Simulation summary

## product complex of the gas-phase reaction Mo(N(CH3)2)4 + cyclo[NHSiH2NHSiH2] → Mo(cyclo[NSiH2NHSiH2])(N(CH3)2)3 + HN(CH3)2, singlet; second reactant: a molecular model of a silazane ring of two Si; surface modeled: silicon nitride
ωB97X-D3(BJ) results
distance between the H and N atoms that become bonded in the reaction: 1.02 angstrom
Mayer bond order of the H–N bond formed in the reaction: 0.92

## the reactant complex of the gas-phase protolysis Ir(Me-amd)(CO)2 + HI → IrI(CO)2 + HMe-amd, singlet; HMe-amd: N,N'-dimethylacetamidine, Me-amd: N,N'-dimethylacetamidinate
ωB97X-D3(BJ) results
distance between the H and N atoms that become bonded in the reaction: 2.76 angstrom
Mayer bond order of the H–N bond formed in the reaction: 0.00

## product complex of the gas-phase silylation Co(Me-amd)2 + SiH4 → Co(Me-amd)(SiH3) + HMe-amd, quartet; HMe-amd: N,N'-dimethylacetamidine, Me-amd: N,N'-dimethylacetamidinate
ωB97X-D3(BJ) results
distance between the H and N atoms that become bonded in the reaction: 1.01 angstrom
Mayer bond order of the H–N bond formed in the reaction: 0.91

## the reactant complex of the gas-phase protolysis Al(N(CH3)2)3 + N2H4 → Al(N(CH3)2)2(NH2NH) + HN(CH3)2, singlet
ωB97X-D3(BJ) results
distance between the H and N atoms that become bonded in the reaction: 2.21 angstrom
Mayer bond order of the H–N bond formed in the reaction: 0.03